When the band of the antisymmetric C-H stretch of CH3 bonded to Si (6 modes per cell) at the reacting site before the step O-SiMe3* + Al2Me6 → O-Al2Me5* + SiMe4 (earlier: SiMe3(NMe2) binds at O-H and loses NMe2 as HNMe2) on α-cristobalite SiO2(101) with a single-silanol density of 4.9 nm⁻² (1.6 nm² surface cell) is calculated with rev-vdW-DF2 (remark: such values missed their lab check in r2SCAN+rVV10), the mean harmonic wavenumber weighted by IR intensity is 3010 cm⁻¹.